Computed values

Within r²SCAN, La3RuIn [P6_3/mmc] is found to have a theoretical density of 6.97 g/cm^3 and a Fermi-level density of states of 0.488 per eV per atom. In the lab, Ni3P (I-4) shows a density of 7.7 g/cm³ (Fe3P type, 298 K). Within r²SCAN, trinickel phosphide (Ni3P) [I-4] is found to have a theoretical density of 8.08 g/cm^3, an energy above the lowest-energy combination of other phases of -16 meV atom⁻¹, a cohesive energy of the solid of 4.77 eV per atom and a Fermi-level density of states of 0.54 per eV per atom.